## CoNi4Be8 (P2/m)
r2SCAN meta-GGA results
net magnetic moment μ: 0.00 μB/atom

## AlH₂SICl₂ (P2₁, #4)
r²SCAN+rVV10 results
net magnetic moment μ: 0.00 μB/atom

## niobium molybdenum boride (Nb₃MoB₈) (P6/mmm, #191)
r2SCAN meta-GGA results
remark: the magnetic order is undecided
net magnetic moment μ: 0.03 μB/atom

## Zr₅Zn₄ intermetallic (I4/mmm, #139)
r2SCAN meta-GGA results
net magnetic moment μ: 0.00 μB/atom

## InGa2N3 (Cmc21)
r²SCANh results
net magnetic moment μ: 0.00 μB/atom

## GeSi₇C₈ (C2, #5)
r2SCAN meta-GGA results
net magnetic moment μ: 0.00 μB/atom

## Li2CdBr4 (Cmmm)
r²SCAN+rVV10 results
net magnetic moment μ: 0.00 μB/atom

## scandium telluride (ScTe₄) (P4/mcc, #124)
r²SCAN+rVV10 results
net magnetic moment μ: 0.00 μB/atom

## KAu (potassium auride) (P6₃/mmc, #194)
r²SCAN+rVV10 results
net magnetic moment μ: 0.00 μB/atom

## Si₃B₃O₉N (R32, #155)
r2SCAN meta-GGA results
net magnetic moment μ: 0.00 μB/atom

## thallium tantalum niobium sulfide (Tl₂TaNb₂S₆) (R32, #155)
r²SCAN+rVV10 results
net magnetic moment μ: 0.00 μB/atom

## Zr5NbN5H2 (R3m)
r2SCAN meta-GGA results
net magnetic moment μ: 0.00 μB/atom

## silver magnesium aluminum selenide (Ag₉MgAl₇Se₁₆) (P4̄3n, #218)
r²SCAN+rVV10 results
net magnetic moment μ: 0.00 μB/atom

## IrIn₃ intermetallic (P4₂/mnm, #136)
r²SCAN+rVV10 results
net magnetic moment μ: 0.00 μB/atom

## Cu₃Mg₂SbO₆ (R3̄c, #167)
r2SCAN meta-GGA results
net magnetic moment μ: 0.00 μB/atom

## FeCo7 (P-6m2)
r2SCAN meta-GGA results
net magnetic moment μ: 1.88 μB/atom

## ZnTe (zinc telluride)
r2SCAN meta-GGA results
net magnetic moment μ: 0.00 μB/atom

## ruthenium rhodium aluminum silicide (RuRhAl₅Si) (P6̄m2, #187)
r2SCAN meta-GGA results
net magnetic moment μ: 0.00 μB/atom

## PtSb₂Te₅ (P3̄m1, #164)
r²SCAN+rVV10 results
net magnetic moment μ: 0.00 μB/atom

## BaZnSiS₄ (Ama2, #40)
r²SCAN+rVV10 results
net magnetic moment μ: 0.00 μB/atom

## Cd₂Sn₂GeTe₃Se₂ (R3m, #160)
r2SCAN meta-GGA results
net magnetic moment μ: 0.00 μB/atom

## Zn3Be2S5 (Cm)
HSE06 hybrid DFT results
net magnetic moment μ: 0.00 μB/atom

## Th6Mn23-type Zr6Fe23 (Fm-3m)
r2SCAN meta-GGA results
remark: the magnetic order is undecided
net magnetic moment μ: 1.74 μB/atom

## Lu₃O₄F (C2/m, #12)
r2SCAN meta-GGA results
net magnetic moment μ: 0.00 μB/atom

## barium gallium aluminum oxide (BaGaAlO₄) (P6₃, #173)
r2SCAN meta-GGA results
net magnetic moment μ: 0.00 μB/atom

## GeO2 (Pbca)
HSEsol results
net magnetic moment μ: 0.00 μB/atom

## BaC₂ (barium carbide) (Cmce, #64)
r2SCAN meta-GGA results
net magnetic moment μ: 0.00 μB/atom

## AlSiCN (P3m1, #156)
r²SCAN+U results
net magnetic moment μ: 0.00 μB/atom

## BiTe (R-3m)
r²SCAN+rVV10 results
net magnetic moment μ: 0.00 μB/atom

## KMgHF₂ (P3̄m1, #164)
r²SCAN+rVV10 results
net magnetic moment μ: 0.00 μB/atom

## CoGeTe (Pbca, #61)
r²SCAN+rVV10 results
net magnetic moment μ: 0.00 μB/atom

## K2Mg4SiAs2 (I4/mmm)
r2SCAN meta-GGA results
net magnetic moment μ: 0.00 μB/atom